Calculated properties

Q: What does r²SCAN+rVV10 give for F7GaPd (Cmcm)?
A: The magnetic moment is 0.00 μB per atom.

Task: estimate the r²SCAN result for Bi2CdIr11NiPtSn12 (P3m1).
Answer: magnetic moment 0.00 μB per atom

When Mn3Ge (I4/mmm) is measured, the saturation moment per atom is 0.23 μB (D0_22, 298 K, composition Mn3.4Ge).
Q: What does r²SCAN give for tetragonal Mn3Ge (I4/mmm)?
A: The magnetic moment is 0.29 μB per atom.

Task: estimate the r²SCAN result for As9Ge3Pd4 (R3).
Answer: magnetic moment 0.00 μB per atom

Q: What does r²SCAN give for Al2LiNaTe4 (Pc)?
A: The magnetic moment is 0.00 μB per atom.

Q: What does r²SCAN give for H4Rb2Zn (Pnma)?
A: The magnetic moment is 0.00 μB per atom.

Task: estimate the r²SCAN result for Hf4N6Na4Pt (P2/m).
Answer: magnetic moment 0.00 μB per atom

Q: What does LDA give for La7Hf (Fm-3m)?
A: The magnetic moment is 0.00 μB per atom.

Q: What does GGA-PBEsol give for In6Hf3Zr6N13 (P2/m)?
A: The magnetic moment is 0.00 μB per atom.

Q: What does r²SCAN+U give for Fe3NiO6 (P1) (remark: the magnetic order is undecided)?
A: The magnetic moment is 0.40 μB per atom.

Q: What does r²SCAN+rVV10 give for AgCdBeBS4 (I-4)?
A: The magnetic moment is 0.00 μB per atom.

Q: What does vdW-DF-cx give for tetragonal GeS2 (I-42d)?
A: The magnetic moment is 0.00 μB per atom.

Q: What does HSE give for Ag4Al2BeO12Si3 (P-42c)?
A: The magnetic moment is 0.00 μB per atom.

Q: What does r²SCAN give for O3Pb2 (P2_1/c)?
A: The magnetic moment is 0.00 μB per atom.

Q: What does r²SCAN give for Ce6CsO12 (P-3m1) (remark: the magnetic order is undecided)?
A: The magnetic moment is 0.05 μB per atom.

Q: What does r²SCAN give for AlCsO2 (C2/c)?
A: The magnetic moment is 0.00 μB per atom.

Task: estimate the r²SCAN+rVV10 result for MgO48Si21V2 (C2).
Answer: magnetic moment 0.00 μB per atom

Task: estimate the r²SCAN result for TcPt4 (I4/m).
Answer: magnetic moment 0.00 μB per atom

Q: What does r²SCAN give for Co5IrTa2 (P4/mmm)?
A: The magnetic moment is 0.46 μB per atom.

Q: What does r²SCAN+rVV10 give for C9CsGaTe2 (Fmmm)?
A: The magnetic moment is 0.00 μB per atom.

Task: estimate the r²SCAN result for LaMo6S8 (R-3).
Answer: magnetic moment 0.00 μB per atom

Q: What does r²SCAN+rVV10 give for Rb6Na4Cu2BiSb3 (R-3m)?
A: The magnetic moment is 0.00 μB per atom.

Task: estimate the r²SCAN+U result for HfNiO6Y2 (P2_1/c).
Answer: magnetic moment 0.00 μB per atom

Task: estimate the r²SCAN result for CaGeO6W (Pna2_1).
Answer: magnetic moment 0.00 μB per atom

Q: What does LDA give for Mg2NiY2 (I4/mmm)?
A: The magnetic moment is 0.00 μB per atom.

Q: What does r²SCAN give for F7TaTl2 (P2_1/c)?
A: The magnetic moment is 0.00 μB per atom.

Q: What does r²SCAN+rVV10 give for RaTiN2 (P21/c)?
A: The magnetic moment is 0.00 μB per atom.

Task: estimate the r²SCAN+U result for MgO4V3 (I4/mmm).
Answer: magnetic moment 0.00 μB per atom

Q: What does r²SCAN give for Cu8O3Ti6 (P-3)?
A: The magnetic moment is 0.00 μB per atom.

Task: estimate the r²SCAN result for hexagonal Ge5Y3 (P-62c).
Answer: magnetic moment 0.00 μB per atom

Q: What does r²SCANh give for Na8TiSb4 (Fd-3m)?
A: The magnetic moment is 0.00 μB per atom.

Task: estimate the r²SCAN result for NbS3Ta (P6_322).
Answer: magnetic moment 0.00 μB per atom